{"formula": "(010)-oriented double perovskite La2CoRuO6 surface", "case": "8.6-Å-thick slab", "xc": "GGA-PBE", "mean nearest-neighbour (NN) spacing [Å]": 2.059, "slab thickness d between the centres of the outermost atoms [Å]": 7.708, "minimum distance between any two atoms [Å]": 1.926}
{"formula": "CuNiSe2", "sg": "P3m1", "xc": "r²SCAN", "a [Å]": 3.807, "c-axis length [Å]": 17.53}
{"formula": "ScTiCN", "sg": "R3m", "xc": "GGA-PBE", "a [Å]": 3.120, "c-axis length [Å]": 15.46, "crystallographic density Dx [g cm⁻³]": 4.544, "mean nearest-neighbour (NN) spacing [Å]": 2.179, "minimum distance between any two atoms [Å]": 2.146}
{"formula": "CuCd2GaS4", "sg": "I-42m", "case": "point defect Ag(Cu), 1 in every 5 substituted", "xc": "GGA-PBE", "substitutional energy [eV]": 0.1}